Computed values

## Al<sub>4</sub>N<sub>3</sub>P (Pm, no. 6)
r2SCAN results
cell volume per atom: 12.5 Å^3/atom

## 2H-WTe2 (P63/mmc)
rVV10 results
calculated energy gap: 0.80 eV
measured: WTe2 (1T', 6-layer polytype): band gap 0.06 eV (quantum spin Hall monolayer on bilayer graphene/6H-SiC, ARPES)

## ScLuTe<sub>2</sub>BrCl (Pmm2, no. 25), biaxial ε<sub>∥</sub> = +3%, (001) plane
r2SCAN+rVV10 results
strain energy per atom: 16.65 meV per atom
mean in-plane stress (negative in compression): 2.723 GPa

## ZrBa<sub>2</sub>Li<sub>2</sub>S<sub>5</sub> (C2/m, no. 12), (001) plane strained biaxially by +1%, remaining dimensions unchanged
GW (G0W0 from r2SCAN) results
calculated smallest direct gap: 2.684 eV